{"formula": "A15 Mo3Sn", "sg": "#223", "xc": "r2SCAN + Boltzmann transport with electron-phonon scattering", "remark": "this method missed its lab check", "ρ_ph(295 K) [micro-ohm cm]": 17.7, "EMFP at 295 K (ρλ product / phonon-limited resistivity) [nm]": 5.56}